Computed values

(010)-oriented IrPtGeSi surface [Pmn21, No. 31], t_film = 11.0 Å / DFT-LDA / work function 4.86 eV
WMoSe2Te2 [Pmn21], sheet, 3 layers / DFT (PBE) (remark: doubtful) / work function 4.39 eV
FeB-type LaSi [Pnma], (010) surface, 8.0 Å film / DFT (PBE) / work function 2.86 eV
(111)-oriented antifluorite diberyllium boride surface [Fm-3m, No. 225], t_film = 10.6 Å / RPBE / work function 4.43 eV
Heusler Co2MnSi [Fm-3m], (110) surface, 7.8 Å film / DFT (PBE) / work function 4.62 eV
HfSeTe [P3m1, No. 156], 2D sheet, 4L / MS2 (remark: doubtful) / work function 4.97 eV
In2Ga4SeS5, neutral vacant gallium site (site 3 of 4) in a sheet, 36-atom simulation cell / DFT (PBE) (remark: doubtful) / work function 5.82 eV
(110)-oriented Fe2PtPd surface [Pmmm, No. 47], t_film = 4.3 Å / revPBE / work function 4.67 eV
CoCuAl2, (110) film, about 10 Å thick, with In for the outermost Al / DFT (PBEsol) / work function 4.28 eV
TiGeSi [F222], (110) surface, 6.3 Å film / r2SCAN meta-GGA / work function 4.73 eV
(110)-oriented B2 cobalt aluminide surface, t_film = 5.9 Å / r2SCAN meta-GGA / work function 4.89 eV
(001)-oriented Ta2CrSi6 surface [C222, No. 21], t_film = 12.9 Å / r2SCAN+rVV10 (remark: doubtful) / work function 3.85 eV
L10 PdPt [P4/mmm], (101) surface, 9.0 Å film / r2SCAN+D3(BJ)-ATM / work function 5.47 eV
(100)-oriented IrCoGeSi surface [P21, No. 4], t_film = 13.9 Å / DFT (PBEsol) / work function 4.64 eV
(001)-oriented TiTa2N3 surface [I4/mmm, No. 139], t_film = 19.5 Å / DFT (PBEsol) / work function 3.03 eV
ThPd2Si2 [I4/mmm], (100) surface, 10.4 Å film / DFT-LDA / work function 4.35 eV